PBEsol predicts that Ga₂AlAsSe₃ [Cm] has a K0 of 41 GPa.
HSE06+D3(BJ) predicts that 2H-TaSe2 [P63/mmc] (+2.25% shear strain between [1-100] and [0001]) has a DOS near EF (about ±0.2 eV) of 0.646 states/eV per atom, a total energy per atom referenced to zero strain of 0.449 meV per atom and a shear stress σs of 0.301 GPa.
PBEsol gives ZnGa₂SiN₄ [Pmm2] an enthalpy of formation of -0.7 eV per atom.
PET-OMat-S (machine-learned potential) predicts that ordered Cs₁.₅Na₁.₅P [R3̄m] has a K0 of 11 GPa.
PBEsol gives GdCuO₂ [P6₃/mmc] an enthalpy of formation of -2.3 eV per atom.
optPBE-vdW predicts that MgHg3STe3 [Amm2] has a volume of 34 Å³/atom.
PET-OMat-S (machine-learned potential) predicts that W₂IrCo [Pmmm] has an enthalpy of formation of -0.1 eV per atom.
PBEsol gives SrCaSn₄Se₆ [C2/m] a volume of 27 Å³/atom.
HSE06 predicts that RuCuAl₂ [Fm3̄m] has a theoretical band gap of 0.0 eV.
r2SCAN predicts that BaLa2ZrO6 [R3] has a volume of 17 Å³/atom.
BEEF-vdW gives Ga₃Al₂Bi₃Sb₂ [C2] (remark: without LO-TO splitting) a highest optical phonon frequency at Γ of 278 cm⁻¹.
AK13 predicts that Sc2InN3 [P-3m1] has a theoretical band gap of 1.7 eV.
B3LYP gives Ca₂CdSeO₆ [R3] (lattice parameters set to Ca₂CdTeO₆ values) a theoretical band gap of 2.9 eV.
SevenNet-l3i5 (machine-learned potential) gives Ti₂PtNiAl₂ [P6̄m2] a K0 of 159 GPa.
PBEsol gives Hf₂ZrTa₃Fe₆ [Cmmm] a magnetization M of 0.2 μ_B/atom.
MS2 gives Ba₂SrPbSe₄ [P2/m] (remark: doubtful: it includes the strain energy of another functional's geometry) an enthalpy of formation of -1.8 eV per atom.
HISS gives SrAg2PbS4 [I-42m] (+1.5% uniaxial strain along [100]) (remark: doubtful: the cells may differ in a second way, such as a distortion that only some of them made, so their differences needn't come from the stated change) a DOS near EF (about ±0.2 eV) of 0.463 states/eV per atom, a total energy per atom referenced to zero strain of 4.237 meV per atom and a stress along the uniaxial loading direction (positive for tension) of 0.969 GPa.
HSE06 gives Na₂Hf₂O₅ [C2/m] (-0.75% [100] uniaxial strain) a theoretical band gap of 5.0 eV.
r2SCAN+SOC predicts that InGa₂AlAs₄ [Pmm2] (remark: doubtful: it includes the strain energy of another functional's geometry) has an enthalpy of formation of -0.5 eV per atom.
PBEsol predicts that CaPtAs2O8 [C2/m] (+2% biaxial strain in the (001) plane) has a lowest zone-center optical phonon frequency (negative if imaginary) of 76.75 cm⁻¹, an average high-frequency dielectric constant of 4.340 and an isotropically averaged refractive index n(λ → ∞) of 2.083.
SG4 gives HfTaGa [P4/nmm] (remark: doubtful) a DOS near EF (about ±0.4 eV) of 0.696 states/eV per atom.
PET-OMat-S (machine-learned potential) gives CdBe₃Te₄ [Pmm2] a volume of 26 Å³/atom.
r2SCAN gives Zn₂AlBiO₆ [R3] ((112̄0)-plane biaxial strain: -1%) (remark: doubtful: the result may have an error that comes from the set-up or the analysis) a longest center-to-vertex distance in the Zn coordination polyhedron of 2.270 angstrom.
optB88-vdW gives BaBe₂Sb₂ [I4/mmm] a volume of 24 Å³/atom.
LDA predicts that Mg₄SSe₂Te [Pmm2] has a lowest zone-center optical phonon frequency (negative if imaginary) of 46.96 cm⁻¹, an average high-frequency dielectric constant of 4.922 and an isotropically averaged refractive index n(λ → ∞) of 2.219.
HSE06+D3(BJ) gives ScSeF [C2/m] a lowest zone-center optical phonon frequency (negative if imaginary) of 89.71 cm⁻¹.
PBEsol predicts that KAlSeTe [I2₁2₁2₁] (lattice parameters set to AgAlSeTe values) has a lowest zone-center optical phonon frequency (negative if imaginary) of -88.97 cm⁻¹, an average high-frequency dielectric constant of 5.583 and an isotropically averaged refractive index n(λ → ∞) of 2.363.
r2SCAN+SOC gives Cd₃Be₃Se₄Te₂ [P3m1] a theoretical band gap of 0.6 eV.
r2SCAN gives MgBe₂ZnS₄ [P4̄2m] ((001)-plane biaxial strain: +2%) (remark: without LO-TO splitting) a highest optical phonon frequency at Γ of 538 cm⁻¹.
PET-OMat-S (machine-learned potential) predicts that MgScAgNi [F4̄3m] has a K0 of 85 GPa.
r2SCAN predicts that MnZn₃Se₄ [P4̄2m] has a me* of 0.17 mₑ.
PBEsol gives Rb₄TeSeS₄ [Cm] an enthalpy of formation of -0.8 eV per atom.